Simulation summary

Tl4InI5 in Immm, (010) surface plane, slab thickness = 6.9 Å by HSE06 hybrid DFT -> average nearest-neighbor distance 3.285 Å, z_max − z_min of the slab's atomic positions 3.438 Å, shortest interatomic distance 3.227 Å
ScRuPtSn in I-4m2, point defect Ge_Sn, substituted fraction x = 1/8 by TPSS (remark: doubtful: it includes the strain energy of another functional's geometry) -> substitution energy E_sub 0.26 eV
Pd5AuIn2 in I4/mmm, point defect V_Pd^{0} (next to 2 Au, 4 In and 6 Pd), vs. pure elements, 32 atoms/cell by PET-OMat-S (machine-learned potential) -> energy of formation 1.13 eV
Sb2CrS6 in C2/m, two-dimensional crystal, layer count 1 by rVV10 -> N(E) within ~0.2 eV of EF 0.346 states/eV per atom, degree of spin polarisation around EF -53.41 %, maximum site-projected spin moment 2.417 μ_B
SrS2O6 in R3, two-dimensional crystal, 4 monolayers by rVV10 (remark: doubtful) -> VBM depth below vacuum 7.98 eV
Ag3Sn in P63/mmc by v2-sregTM -> N(E) within ~0.2 eV of EF 0.278 states/eV per atom
Ca2AuN in Cmcm, (110) surface plane, slab thickness = 10.3 Å by DFT-LDA (remark: doubtful: the gap is so narrow that the bands may be crossed or inverted) -> calculated lowest direct bandgap 0.180 eV
TiCo2Al in Imm2, (100) surface, 6.2 Å film by r2SCAN meta-GGA (remark: doubtful) -> work function Φ 4.03 eV
Sn5BiSe6 in C2/m by r2SCAN meta-GGA -> atomic volume 27.5 Å3/atom
NbMo6 in R-3, (10-10) surface, 10.2 Å film by r2SCAN meta-GGA -> N(E) within ~0.2 eV of EF 0.710 states/eV per atom
MgYRh in Pnma by DFT (PBEsol) -> E_form -0.61 eV per atom
ScAgP2Se6 in P-31c, sheet, 4 layers by rVV10 -> conduction band minimum below the vacuum level 4.27 eV
V2W3C2N3 in P3m1, point defect Sb_W (site 3 of 3), substituted fraction x = 1/12 by r2SCAN meta-GGA -> substitution energy E_sub 6.19 eV
LaAgOSe in P4/nmm, point defect Cd_Ag, substituted fraction x = 1/8 by PET-OMAD-S (machine-learned potential) (remark: doubtful: it relaxed to a cell whose proportions differ from the given one's by over 8%) -> substitution energy E_sub 0.21 eV
Pd2AgSb, (110)-oriented slab, thickness t ≈ 9 Å (ordered-cell indices), Au substitution at the outermost Ag sites by r2SCAN meta-GGA -> N(E) within ~0.2 eV of EF 0.482 states/eV per atom
WMo2SSe5 in Cm by rev-vdW-DF2 -> atomic volume 20.1 Å3/atom
Zr4CN3 in P4/mmm by r2SCAN+D3(BJ) -> N(E) within ~0.4 eV of EF 0.285 states/eV per atom
Sc4Ag2ZnAl in R-3m, point defect Ag_Sc^{0} (14-fold site), 32-atom host supercell by HSE06 hybrid DFT -> N(E) within ~0.4 eV of EF 0.504 states/eV per atom
Pb3Sn2S4Se in Imm2, neutral Pb interstitial, 30-atom cell, from the pure elements by r2SCAN meta-GGA -> energy of formation 1.68 eV
HfPd2Au6, (100)-oriented slab, thickness t ≈ 12 Å (ordered-cell indices), Hg substitution at the outermost Au sites by HSE06 hybrid DFT -> calculated Eg 0.00 eV
SnPtO4 in Cmmm by MS0 (remark: doubtful: it includes the strain energy of another functional's geometry) -> E_form -1.21 eV per atom
RbK2SnSb3 in Cm, (010) surface, 4.3 Å film by DFT-LDA -> VBM depth below vacuum 2.94 eV
CuNi2In in Cmcm by TPSS -> N(E) within ~0.4 eV of EF 0.561 states/eV per atom
ZrSn2PtSe8 in C2, two-dimensional crystal, 2 monolayers by r2SCAN+rVV10 -> electron effective mass 0.83 m0
CoAl2 in P4/mmm, point defect N_i^{0}, supercell size: 24 atoms, chemical potential limit: Al-rich by DFT (PBEsol) -> energy of formation -0.29 eV
Ti8GaC4 in I4/m by HLE17 -> N(E) within ~0.4 eV of EF 0.743 states/eV per atom
HgZn2Te3 in Cm, point defect V_Zn^{0}, 30-atom host supercell by TASK -> calculated maximum gap around the Fermi energy 1.626 eV, calculated ε(lowest unoccupied) − ε(highest occupied) 0.000 eV
tetragonal Ba2MgSi2O7 by DFT (PBEsol) -> atomic volume 15.1 Å3/atom
Sc3FeC4 in Immm, (010) surface plane, slab thickness = 6.5 Å by HSE06 hybrid DFT -> magnetic moment per atom 0.28 μ_B/atom
LiAg3Cl4 in I-42m by SOGGA -> atomic volume 23.7 Å3/atom
TiAl2 in Pmmn by OFR2 -> N(E) within ~0.2 eV of EF 0.673 states/eV per atom
epsilon-FeSi in P213, (001) surface plane, slab thickness = 6.6 Å by r2SCAN meta-GGA -> maximum site-projected spin moment 2.555 μ_B